DFT results

the gas-phase dissociation CFBrI⁻ → CBrI + F⁻ by ωB97M-V//ωB97X-D3(BJ) (remark: not checked against measurements) => dissociation energy at 0 K 3.40 eV
gas-phase dissociation BCl3(SMe2)⁻ (in loosely held pieces) → BCl2(SMe2)⁻ (as loosely held pieces) + Cl by ωB97M-V//ωB97X-D3(BJ) (remark: not checked against measurements) => dissociation energy at 0 K 4.52 eV